Q: What does DFT (r2SCAN) give for rhombohedral Zn9Ti2La (R-3m)?
A: The highest spin moment in any atom-centred sphere is 1.10 Bohr magnetons.

Task: estimate the DFT (r2SCAN) result for tetragonal Ir4CoCr3 (I4/mmm).
Answer: highest spin moment in any atom-centred sphere 2.63 Bohr magnetons

Q: What does r²SCAN+rVV10 give for Ba2Ni (C2/m)?
A: The highest spin moment in any atom-centred sphere is 0.37 Bohr magnetons.

Task: estimate the DFT (r2SCAN) result for orthorhombic Sn2CoZr3 (Pnma).
Answer: highest spin moment in any atom-centred sphere 1.42 Bohr magnetons, avg. spin splitting (VBM − 1 eV to VBM) 0.029 eV, average spin splitting in the lowest 1 eV of unoccupied states 0.028 eV, maximum current spin polarization 20 % and energy by which the best altermagnetic configuration is favored over the best non-altermagnetic one 4.4 meV per magnetic atom